crystal; system; functional; remark; energy change on moving the solute from a substitutional site in bulk Au to the segregation site [eV]
Pb at the Σ7 (321)[-111] symmetric tilt grain boundary in fcc Au; substituting for Au 2.6 Å from the boundary plane, one solute atom per 0.95 nm²; r2SCAN; this method missed its lab check; -0.29